{"formula": "ruthenocene (RuCp2) on the adsorbate-free Ir(111) surface", "case": "associative (non-dissociative) adsorption at 0.98 nm⁻²", "xc": "r2SCAN+rVV10", "remark": "partly dissociated, with a bond stretched by over 18%; at best metastable, as a reacted form is lower in r2SCAN+rVV10", "maximum adsorption-induced Ru–C bond length change [angstrom]": 2.170, "maximum adsorption-induced C–H bond length change [angstrom]": 0.017}